Computed values

Calculations on *SiH4 → *SiH3 + *H on Ru(0001) predosed with chlorine to 6.9 atoms nm⁻² (surface cell area 1.02 nm²) with harmonic transition-state theory on rev-vdW-DF2 (remark: this method missed its lab check on clean surfaces' barriers) yield a log10 of the reverse rate constant in s⁻¹ at 300 °C, per site at unit coverages of 9.6.

Calculations on NiCl2* → NiCl* + Cl* on Ni/Si-terminated NiSi(111) with 3.5 preadsorbed N(CH3)2 per nm² (surface cell area 1.16 nm²) with harmonic transition-state theory on optB88-vdW//rev-vdW-DF2 (remark: the same calculation in rev-vdW-DF2 missed its lab check on clean surfaces' barriers; the layer rearranges into a higher form than its reference, and a lower one may exist) yield a log10 of the reverse rate constant in s⁻¹ at 300 °C, per site at unit coverages of 0.4 and a log10 of the probability of reaction per impinging gas molecule at 300 °C, provided the layer does not block it of 0.0.